Simulation summary

IrB2 (C2/m, No. 12)
functional: a learned potential, on a structure that the potential relaxed and DFT didn't
volume after relaxation with a machine-learning interatomic potential instead of DFT: 9.27 Å^3/atom
MLIP formation energy (MLIP-relaxed structure, no DFT relaxation): -0.063 eV/atom
MLP-predicted formation energy with respect to competing phases for a structure relaxed by the MLP only, without DFT: 78 meV/atom